Calculated properties

crystal, system, method, remark, result
"thermal ALD of TiSi2 on Si-terminated C49-TiSi2(021) (axes a < c < b) from TiCpCl3, then Si2H6", "doses: 10 Pa for 2 s then 100 Pa for 10 s, with 5 s purges", a mean-field microkinetic model on optB88-vdW//rev-vdW-DF2 (worse than guessing on published processes), "this model missed its lab check; the model has no sink for the precursor's carbon, so any that stays limits growth; no growth of TiSi2, with solid SiC favoured; that may be false, as this functional puts deposition too far uphill", net growth per cycle (GPC) of Si at 100 °C 0.00 atoms/nm²; net growth per cycle (GPC) of Ti at 100 °C 0.00 atoms/nm²; net growth per cycle (GPC) of Si at 200 °C 0.00 atoms/nm²; net growth per cycle (GPC) of Ti at 200 °C 0.00 atoms/nm²; net growth per cycle (GPC) of Si at 300 °C 0.00 atoms/nm²; net growth per cycle (GPC) of Ti at 300 °C 0.00 atoms/nm²
"thermal ALD of ZrSi2 on Si-terminated ZrSi2(021) (axes c < a < b) from Zr(N(CH3)2)3Cp, then SiH4, then H2", "doses: 10 Pa for 2 s then 100 Pa for 10 s then 100 Pa for 10 s, with 5 s purges", a mean-field microkinetic model on r2SCAN+rVV10//rev-vdW-DF2 (worse than guessing on published processes), "this model missed its lab check; the model has no sink for the precursor's carbon, so any that stays limits growth; no growth of ZrSi2, with solid Si3N4 favoured; that may be false, as this functional puts deposition too far uphill", net growth per cycle (GPC) of Si at 400 °C 0.00 atoms/nm²; net growth per cycle (GPC) of Zr at 400 °C 0.00 atoms/nm²